## amorphous In-Ga-Zn oxide (In:Ga:Zn = 1:1:2), O atom (bonded to 3 In and 1 Zn; 2.82 Å from the defect) at an O vacancy (charge 0; the missing O was bonded to 3 In and 1 Zn; nearest metals In at 1.8 Å, Zn at 1.8 Å, In at 2.2 Å, In at 2.9 Å and Zn at 3.7 Å)
LAK on r2SCAN geometries results
remark: such values missed their lab check; a learned potential made the glass
¹⁷O quadrupole coupling C_Q (eQV_zz/h): 3.41 MHz

## a-InGaZnO$_4$ at a low density of 5.53 g/cm³, O atom (bonded to 1 In, 1 Ga and 1 Zn; to 1 In, 1 Ga and 2 Zn without the defect; 2.83 Å from the defect) at an O vacancy holding one H (charge +1; as H on metal; the missing O was bonded to 1 In and 2 Zn; nearest metals Zn at 1.5 Å, Zn at 1.6 Å, In at 2.5 Å, Ga at 2.9 Å and Zn at 3.4 Å)
LAK on r2SCAN geometries results
remark: such values missed their lab check; a learned potential made the glass; the sign means little, as η is near 1
¹⁷O quadrupole coupling C_Q (eQV_zz/h): 3.07 MHz

## amorphous In-Zn oxide (In:Zn = 1:3), O atom (bonded to 2 In and 2 Zn; 2.47 Å from the defect) at interstitial H (charge -1; as a hydroxyl; nearest metals Zn at 2.4 Å, In at 2.5 Å, Zn at 2.6 Å, In at 2.6 Å and Zn at 2.8 Å)
r2SCAN meta-GGA results
remark: such values missed their lab check; a learned potential made the glass; metals trap two of the electrons, and in HSE06 such forms are almost never as stable as charge +1; includes a lasting rearrangement of the glass
¹⁷O quadrupole coupling C_Q (eQV_zz/h): -2.34 MHz
electric field gradient asymmetry parameter: 0.27

## a-GaZnO (Ga:Zn = 1:1), O atom (bonded to 2 Ga and 2 Zn; 2.77 Å from the defect) at an O vacancy holding one H (charge -1; as H on metal; the missing O was bonded to 2 Ga and 2 Zn; nearest metals Ga at 1.3 Å, Zn at 1.8 Å, Zn at 2.1 Å, Zn at 3.2 Å and Zn at 3.4 Å)
LAK on r2SCAN geometries results
remark: such values missed their lab check; a learned potential made the glass; metals trap two of the electrons, and in HSE06 such forms are almost never as stable as charge +1
¹⁷O quadrupole coupling C_Q (eQV_zz/h): -3.04 MHz

## amorphous In-Ga-Zn-O (In:Ga:Zn = 2:2:1), O atom (bonded to 2 In and 1 Ga at 1.84 to 2.22 Å), sample 3, generated by quenching, no defect introduced
r2SCAN meta-GGA results
remark: such values missed their lab check; a learned potential made the glass
¹⁷O quadrupole coupling C_Q (eQV_zz/h): 5.52 MHz
electric field gradient asymmetry parameter: 0.85

## a-InGaO (In:Ga = 1:2), O atom (bonded to 1 In and 2 Ga; 2.76 Å from the defect) at interstitial H (charge -1; as H on metal; nearest metals Ga at 1.5 Å, In at 3.0 Å, In at 3.0 Å, Ga at 3.1 Å and Ga at 3.2 Å)
HSE06 on r2SCAN geometries results
remark: such values missed their lab check; a learned potential made the glass; usually not the lowest form at this charge
¹⁷O quadrupole coupling C_Q (eQV_zz/h): 4.72 MHz

## amorphous form of In$_2$O$_3$, O atom (bonded to 3 In; 2.78 Å from the defect) at interstitial H (charge -1; as H on metal; nearest metals In at 1.8 Å, In at 2.0 Å, In at 3.1 Å, In at 3.4 Å and In at 3.4 Å)
LAK on r2SCAN geometries results
remark: such values missed their lab check; a learned potential made the glass; usually not the lowest form at this charge; includes a lasting rearrangement of the glass
¹⁷O quadrupole coupling C_Q (eQV_zz/h): 4.70 MHz

## amorphous In-Ga-Zn-O (In:Ga:Zn = 1:1:4), O atom (bonded to 1 Ga and 3 Zn; 2.92 Å from the defect) at an O vacancy holding two H (charge 0; as two H on metals; the missing O was bonded to 2 Ga and 1 Zn; nearest metals Zn at 1.9 Å, Ga at 1.9 Å, Ga at 2.1 Å, Ga at 3.0 Å and Ga at 3.1 Å)
r2SCAN meta-GGA results
remark: such values missed their lab check; a learned potential made the glass; includes a lasting rearrangement of the glass
¹⁷O quadrupole coupling C_Q (eQV_zz/h): -3.68 MHz
electric field gradient asymmetry parameter: 0.13

## amorphous In-Ga-Zn-O (In:Ga:Zn = 2:1:2), O atom (bonded to 2 In and 2 Zn; 2.90 Å from the defect) at an O vacancy (charge +2; the missing O was bonded to 2 In and 1 Zn; nearest metals In at 2.3 Å, In at 2.4 Å, Zn at 2.8 Å, In at 2.8 Å and In at 3.1 Å)
r2SCAN meta-GGA results
remark: such values missed their lab check; a learned potential made the glass
¹⁷O quadrupole coupling C_Q (eQV_zz/h): 3.33 MHz
electric field gradient asymmetry parameter: 0.20

## amorphous In-Ga-Zn oxide (In:Ga:Zn = 2:1:1), O atom (bonded to 3 In and 1 Zn; to 2 In and 1 Zn without the defect; 2.61 Å from the defect) at interstitial H (charge -1; as H on metal; nearest metals In at 1.8 Å, Zn at 1.9 Å, Zn at 1.9 Å, Zn at 2.3 Å and Ga at 3.2 Å)
LAK on r2SCAN geometries results
remark: such values missed their lab check; a learned potential made the glass; usually not the lowest form at this charge
¹⁷O quadrupole coupling C_Q (eQV_zz/h): -1.43 MHz

## amorphous In-Ga-Zn oxide (In:Ga:Zn = 5:1:3), O atom (bonded to 3 In and 1 Zn; 3.64 Å from the defect) at interstitial H (charge -1; as a hydroxyl; nearest metals Zn at 2.4 Å, In at 2.5 Å, In at 2.6 Å, In at 2.9 Å and In at 3.1 Å)
r2SCAN meta-GGA results
remark: such values missed their lab check; a learned potential made the glass; it may ionize in a larger cell; metals trap two of the electrons, and in HSE06 such forms are almost never as stable as charge +1; includes a lasting rearrangement of the glass; the sign means little, as η is near 1
¹⁷O quadrupole coupling C_Q (eQV_zz/h): -2.12 MHz
electric field gradient asymmetry parameter: 0.94

## a-InZnO (In:Zn = 1:1), O atom (bonded to 3 In and 1 Zn; 3.43 Å from the defect) at an O vacancy (charge +2; the missing O was bonded to 3 In and 2 Zn; nearest metals In at 2.0 Å, In at 2.4 Å, Zn at 2.5 Å, Zn at 2.7 Å and In at 2.7 Å)
HSE06 on r2SCAN geometries results
remark: such values missed their lab check; a learned potential made the glass; the sign means little, as η is near 1
¹⁷O quadrupole coupling C_Q (eQV_zz/h): 1.64 MHz

## amorphous Ga-Zn oxide (Ga:Zn = 1:5), O atom (bonded to 3 Zn; 1.80 Å from the defect) at interstitial H (charge -1; as a hydroxyl; nearest metals Zn at 2.4 Å, Zn at 2.4 Å, Zn at 2.6 Å, Zn at 2.6 Å and Zn at 3.3 Å)
LAK on r2SCAN geometries results
remark: such values missed their lab check; a learned potential made the glass; it may ionize in a larger cell; metals trap two of the electrons, and in HSE06 such forms are almost never as stable as charge +1; includes a lasting rearrangement of the glass
¹⁷O quadrupole coupling C_Q (eQV_zz/h): 4.23 MHz

## amorphous In-Ga-Zn-O (In:Ga:Zn = 4:2:3), O atom (bonded to 1 In and 3 Zn; 2.77 Å from the defect) at an O vacancy (charge +2; the missing O was bonded to 2 In, 1 Ga and 1 Zn; nearest metals Ga at 2.0 Å, In at 2.1 Å, In at 2.5 Å, Zn at 2.6 Å and Zn at 3.2 Å)
LAK on r2SCAN geometries results
remark: such values missed their lab check; a learned potential made the glass
¹⁷O quadrupole coupling C_Q (eQV_zz/h): -2.83 MHz

## amorphous In-Ga-Zn-O (In:Ga:Zn = 1:3:2), O atom (bonded to 2 Ga and 1 Zn; 2.50 Å from the defect) at interstitial H (charge -1; as H on metal; nearest metals Ga at 1.6 Å, Zn at 1.8 Å, Ga at 3.0 Å, Ga at 3.3 Å and Zn at 3.4 Å)
HSE06 on r2SCAN geometries results
remark: such values missed their lab check; a learned potential made the glass; usually not the lowest form at this charge
¹⁷O quadrupole coupling C_Q (eQV_zz/h): 5.31 MHz

## a-InZnO (In:Zn = 2:1), O atom (bonded to 2 In and 2 Zn; 3.26 Å from the defect) at an O vacancy holding one H (charge -1; as H on metal; the missing O was bonded to 3 In and 1 Zn; nearest metals In at 1.8 Å, In at 2.0 Å, Zn at 2.1 Å, In at 3.2 Å and In at 3.4 Å)
LAK on r2SCAN geometries results
remark: such values missed their lab check; a learned potential made the glass; it may ionize in a larger cell; metals trap two of the electrons, and in HSE06 such forms are almost never as stable as charge +1; includes a lasting rearrangement of the glass
¹⁷O quadrupole coupling C_Q (eQV_zz/h): 1.84 MHz